According to PBEsol, TeSe₅ [No. 5] has a minimum nearest-neighbour distance of 2.438 angstrom. According to PBE, RuCoSi₂ [No. 4] has a minimum nearest-neighbour distance of 2.325 angstrom.